DFT results

Q: What does OFR2 give for a neutral Ni vacancy (Vac_{Ni}) (next to 5 Si and 3 V) in rhombohedral VNi2Si3 (space group #160) (24-atom cell, chemical potentials of the pure elements) (remark: doubtful: it includes the strain energy of another functional's geometry)?
A: The energy of formation is 1.68 eV.

Task: estimate the r2SCAN result for a neutral Pd vacancy (V_{Pd}) in monoclinic YPd4Ga8 (space group #12) (26-atom cell, chemical potentials of the pure elements).
Answer: energy of formation 1.29 eV

Q: What does LDA give for neutral Ca on the In site (Ca_{In}) (10-fold site) in monoclinic CaCu4In8 (space group #12) (26-atom cell, chemical potentials of the pure elements) (remark: doubtful: it includes the strain energy of another functional's geometry)?
A: The energy of formation is -0.79 eV.

Q: What does r2SCAN+D3(BJ) give for a neutral Bi vacancy (V_{Bi}) in tetragonal BiSO (space group #139) (30-atom cell, chemical potentials of the pure elements)?
A: The energy of formation is 3.60 eV.